Ba4 In1 Mg1 (P4/mmm)
functional: DFT-PBEsol
bulk modulus: 14 GPa

Cr2 Fe6 Mn3 Mo1 (Immm)
functional: PET-OMat-S (machine-learned potential)
bulk modulus: 160 GPa

C3 Ga1 N1 Si3 (Pm)
functional: PET-OMAD-S (machine-learned potential)
bulk modulus: 206 GPa

Ag2 Ba1 (P6/mmm)
functional: DFT-PBEsol
bulk modulus: 39 GPa

Cl2 Ge1 Y2 (P-3m1)
functional: rVV10
bulk modulus: 33 GPa

S3 W1 (Pm-3m)
functional: DFT-r2SCAN
bulk modulus: 102 GPa

In2Ga3AsSb4 (Imm2)
functional: DFT-PBEsol
bulk modulus: 50 GPa

Au2 Sn1 Sr3 (P4/mmm)
functional: DFT-r2SCAN
bulk modulus: 41 GPa

N1 Ti1
functional: GFN1-xTB (tight binding)
bulk modulus: 235 GPa
expt.: bulk modulus = 318 GPa (rock-salt)

As2 Ni1 Sr1 Ti1 (I-4m2)
functional: SevenNet-0 (machine-learned potential)
bulk modulus: 56 GPa

HT-TiPtGe (Pnma)
functional: PET-MAD-S 1.6 (machine-learned potential)
bulk modulus: 170 GPa

Os1 Rh4 (C2/m)
functional: DFT-r2SCAN
bulk modulus: 307 GPa

Ca1 Ge2 P2 (R-3m)
functional: rVV10
bulk modulus: 48 GPa

At1 F1 Ra1 (P4/nmm)
functional: PET-MAD-S 1.6 (machine-learned potential)
bulk modulus: 23 GPa

La1 Mg1 Pt1 (P4/nmm)
functional: MACE-MPA-0 (machine-learned potential)
bulk modulus: 60 GPa

ZrTaTiWC4 (Cm)
functional: DFT-r2SCAN
bulk modulus: 298 GPa